formula  space group  case  theory  remark  result
dissociation of adsorbed IrCl3 into adsorbed IrCl2 and Cl on CH3-precovered Ir(111) (7.8 CH3 per nm²)  -  1.03 nm² cell  r²SCAN+rVV10//rev-vdW-DF2  the same calculation in rev-vdW-DF2 missed its lab check on clean surfaces' barriers  reaction barrier measured from the adsorbed reactant 0.92 eV; ETS relative to the gas-phase reactant -1.93 eV; ΔΔE_TS (covered − clean, each vs. gas phase) 2.73 eV
CuAu-I ordered InGaAs2  P-4m2  Zn on Ga's site next to interstitial H, an ordered alloy, in its lowest form at each charge  DD-r²SCAN  not checked against measurements  relaxation volume in charge state 0 10.9 Å^3; dE_f/dε for biaxial strain in the (001) plane, tension positive, q = 0 -67 meV/%; min ∂E_form/∂ε for uniaxial stress along tetragonal [100], tension positive, minimum taken over orientations, charge state q = 0 -49 meV/%; maximum strain derivative of the defect formation energy over orientations, uniaxial tension along [100] of the tetragonal cell, charge state 0 -16 meV/%
wurtzite AlN  P63mc  C on N's site next to Y on Al's site, charge 0, spin 1/2, about C3v symmetry  hybrid DFT (HSE06)  -  net unpaired spin on all aluminum atoms combined 0.04 electrons; net unpaired spin on all carbon atoms combined 0.70 electrons; net unpaired spin on all nitrogen atoms combined 0.16 electrons; net unpaired spin on all yttrium atoms combined 0.10 electrons
amorphous oxide of Ga and Zn in the atomic ratio 5:1  -  O atom (bonded to 3 Ga; 3.86 Å from the defect) at an O vacancy (charge 0; the missing O was bonded to 3 Ga; nearest metals Ga at 1.4 Å, Ga at 1.6 Å, Ga at 2.0 Å, Ga at 2.8 Å and Zn at 3.1 Å)  LAK on r²SCAN geometries  such values missed their lab check; a learned potential made the glass  C_Q(¹⁷O) 5.03 MHz
Si–N bond cleavage by H3PO4 together with H3O⁺ in the silicon nitride cluster model Si(NH2)2F-NHSiH3 in aqueous solution  -  3 further explicit waters, etchant at 1 mol/L, its parts already together, associative path  r²SCAN-D4/SMD//B3LYP-D4  this method missed its lab check; in ωB97M-V/SMD it lies below a neighboring minimum, so is no barrier from that side  ΔG‡(TS1) vs. separated reactants (Si–O formation, 25 °C) -8.4 kJ mol⁻¹
MgO (magnesium monoxide)  -  Sc(Mg)-F(O) pair, charge 0, spin 1, about Cs symmetry, nucleus: O with 5 Mg at 2.02 to 2.14 Å and 1 Sc at 2.19 Å, 2.19 Å from the atom with the most spin, mean of 2 alike  hybrid DFT (HSE06)  the ground state is unsure  spin-up minus spin-down p occupation in the atom's PAW sphere 0.021 electrons
gaseous InF3(NCMe)  -  name: (acetonitrile)trifluoroindium  binary-encounter-Bethe (BEB) theory on G0W0 levels//ωB97X-D3(BJ)  not checked against measurements  Maxwellian EII rate coefficient at kT_e = 2 eV 7.7e-17 m³/s; Maxwellian EII rate coefficient at kT_e = 3 eV 1e-15 m³/s; Maxwellian EII rate coefficient at kT_e = 5 eV 9.7e-15 m³/s; Maxwellian EII rate coefficient at kT_e = 10 eV 6.6e-14 m³/s
(111)-oriented TiN with one NH on every N site of the next growth layer  -  adsorbed product of the step N-Ti(NEtMe)3* + NH3 → N-Ti(NH2)(NEtMe)2* + HNEtMe (earlier: Ti(NEtMe)4 binds at N-H and loses NEtMe as HNEtMe), coverage 1.08 per nm²  r²SCAN on r²SCAN+rVV10 geometries  an idealized termination; the product may have lower forms  work function of the adsorbate-covered surface 3.13 eV
Si2Cl6 adsorbed on Si-terminated Mo3Si(110) precovered with 5.2 I per nm²  -  1.35 nm² cell  r²SCAN+rVV10//rev-vdW-DF2  the same calculation in rev-vdW-DF2 missed its lab check on clean surfaces; it binds differently on the clean surface  shift in adsorption energy vs. the clean surface (positive if weaker) 0.05 eV
Si (elemental silicon)  -  Sb(Si)-Sb(Si) pair, net spin 0 μB at charge +2 and 1 μB at charge +1  HISS  the pair isn't bound at some charges; depends on the cell's size; such values missed their lab check  Franck–Condon shift dFC in charge state +2, from the geometry of charge state +1 0.01 eV; Huang–Rhys factor S for relaxation in charge state +2 from the geometry of charge state +1 0.53; effective phonon energy ħΩ in charge state +2, along the +2/+1 configuration coordinate 27 meV; Franck–Condon shift dFC in charge state +1, from the geometry of charge state +2 0.01 eV; Huang–Rhys factor S for relaxation in charge state +1 from the geometry of charge state +2 0.50; effective phonon energy ħΩ in charge state +1, along the +2/+1 configuration coordinate 24 meV
reaction Ru(cymene)(tmm)* → Ru(CH2C(CH)CH2)(cymene)* + H* on Ru(0001) precovered with 1.9 tmm per nm²  -  1.59 nm² cell, cymene: p-cymene, tmm: trimethylenemethane  rev-vdW-DF2  this method missed its lab check on clean surfaces' barriers; the barrier may be too low, as DFT didn't follow the whole path  reaction barrier measured from the adsorbed reactant 0.38 eV
splitting of chemisorbed CH2CHCHCH2 into adsorbed CH2CHCHCH and a hydrogen adatom on Al-terminated Ni2Al3(10-11)  -  -  rev-vdW-DF2  this method missed its lab check  reaction barrier measured from the adsorbed reactant 1.84 eV; ETS relative to the gas-phase reactant -0.72 eV
monoclinic ZrO2  P21/c  C on O's site next to N on O's site, charge 0, spin 1/2, on the O site with 4 Zr at a mean 2.21 Å and the O site with 3 Zr at a mean 2.09 Å, about C1 symmetry, nucleus: Zr with 5 O at 2.03 to 2.46 Å, 1 C at 2.13 Å and 1 N at 2.15 Å, 2.15 Å from the atom with the most spin  r²SCAN on HSE06 geometries  this charge is never the stable one; the isotropic part is numerically unsure by about 3 MHz; the isotropic part lacks core polarization; in a test radical the isotropic part was over 25% off the all-electron value  isotropic component of the ⁹¹Zr hyperfine tensor 11.7 MHz
Ta-doped InGaZnO4 (R3m, 11.1% of Zn sites substituted, 1.4×10²¹ cm⁻³)  -  crystal with Ga and Zn in separate layers, periodic array of neutral dopants, at the undoped r2SCAN lattice, site symmetry m, no spin-orbit coupling  DFT (r2SCAN)  not checked against measurements; another form is close in energy, and other methods may prefer it  total magnetic moment per dopant 1.04 μ_B; atom-resolved magnetic moment M(Ta) 0.70 μ_B; magnetic moment on the ligands of Ta 0.02 μ_B
cubic LiF (lithium fluoride)  Fm-3m, cubic  in shear on (111) along [11-2], other stresses relaxed  DFT (r2SCAN)  past the first instability in r2SCAN  volumetric strain at a shear strain of 42% 18.8 %; volumetric strain at a shear strain of 45.5% 21.6 %; volumetric strain at a shear strain of 49% 24.9 %
step CHNH* → CH* + NH* on the θ phase of CuAl2, (101) facet, Al/Cu-terminated  -  -  r²SCAN+rVV10//rev-vdW-DF2  not checked against measurements  reaction energy with each species adsorbed separately -0.40 eV
baddeleyite-type hafnium(IV) oxide  -  Cu(i)-N(O) pair, charge +1, spin 1/2, on the O site with 3 Hf at a mean 2.08 Å, about C1 symmetry, nucleus: Hf with 6 O at 2.05 to 2.23 Å and 1 N at 2.14 Å, 2.9 Å from the atom with the most spin  hybrid DFT (HSE06)  -  Voronoi atomic spin population ρ -0.004 electrons; d-projected spin magnetization within the atom's PAW sphere -0.005 electrons
TiSi2(131) surface step CH3CH2CH2CH3(ad) → CH3CH2CH2CH2(ad) + H(ad) (Strukturbericht C54, Si/Ti-terminated, cell edges a < b < c)  -  -  harmonic transition-state theory on RPBE//rev-vdW-DF2  the barrier may be too low, as DFT didn't follow the whole path  300 °C reverse rate constant per site at unit coverages, log10(k/s⁻¹) 8.1; log10 of the reactive sticking coefficient at 300 °C -13.3
wurtzite GaN  P63mc  Mn on Ga's site next to interstitial F, charge 0, spin 3/2, about Cs symmetry, nucleus: Ga with 4 N at 1.94 to 1.98 Å, 3.22 Å from the atom with the most spin  DD-PBE0 on HSE06 geometries  -  ⁶⁹Ga nuclear quadrupole coupling eQV_zz/h 8.70 MHz; Voronoi atomic spin population ρ 0.010 electrons
m-phase HfO2(001) on an amorphous SiO2 layer  -  added Y atom (bonded to 6 O at 2.06 to 2.87 Å; 0.9 Å into the monoclinic HfO2 from the interface) at Y on Hf's site (charge -1; 0.9 Å into the monoclinic HfO2 from the interface) in a stack  r²SCAN ΔSCF on HSE06 geometries  atoms' shifts narrowly missed their lab check; one small model of the interface  difference of the Y 3d binding energy from that of gaseous YF3 (the solid's counted from the valence band maximum of monoclinic HfO2, and the gas's from the vacuum level) -11.13 eV
α-cristobalite SiO2(101) with 4.9 single silanols per nm²  -  band of the skeletal bend at C bonded to O and Ru (mixed with the skeletal bend at Ru bonded to seven C and O; skeletal bend at CH bonded to two C and Ru; the highest in wavenumber of 3 such; 2 modes per cell) at the reacting site before the step O-Ru(C5H5)(CO)2* + H2O → O-Ru(OH)(CO)2* + CpH (earlier: RuCpEt(CO)2 binds at O-H and loses Et as C2H6), 1.6 nm² cell  rev-vdW-DF2  not checked against measurements  out-of-plane IR intensity per cell 22 km/mol
Pt_5 cluster on β-Si3N4(10-10) with 4.5 NH2 and 4.5 NH groups per nm²  -  lowest form found, unreacted with the surface  DFT (PBEsol)  the same calculation in r2SCAN+rVV10 missed its lab check; an atom lies within the surface; may include a change of the surface itself; a lower flat form between the capping groups may have been missed; rests on an intact structure that is metastable against reacting with the surface; the flat form isn't level  energy to remove one atom from the cluster as an isolated adatom 1.49 eV
amorphous indium gallium zinc oxide with an atomic ratio of In:Ga:Zn = 10:1:1  -  O atom (neighbours In at 2.07 Å (which has 4 O), In at 2.14 Å (5 O), In at 2.17 Å (5 O); 2.42 Å from the defect) at an O vacancy (charge 0; the missing O was bonded to 4 In; nearest metals In at 1.8 Å, In at 2.0 Å, In at 2.4 Å, In at 2.7 Å and In at 3.9 Å)  r²SCAN with half a core hole  such values missed their lab check; a learned potential made the glass  O K-edge onset energy relative to that of the same atom in the defect-free cell -0.49 eV; change in oxygen K-edge X-ray absorption centroid energy from that of the same atom without the defect -0.34 eV
a shorted capacitor of polar (Pca21) Hf0.5Zr0.5O2 (001) between N-ended TiN(111) electrodes  -  8 cation planes thick, ordered alloy, rock-salt TiN strained to fit the film, abrupt single-domain model, polarization counted from cubic fluorite, with 1/2 O added for each outermost cation at its top interface, polarized away from the top interface, planes counted from the interface that the polarization points away from  r²SCAN+rVV10  not checked against measurements; an electrode reconstructed  polar cation–anion off-centring along the film normal in cation layer 1 0.23 Å; polar cation–anion off-centring along the film normal in cation layer 2 0.32 Å; polar cation–anion off-centring along the film normal in cation layer 3 0.33 Å; polar cation–anion off-centring along the film normal in cation layer 4 0.34 Å; polar cation–anion off-centring along the film normal in cation layer 5 0.35 Å; polar cation–anion off-centring along the film normal in cation layer 6 0.36 Å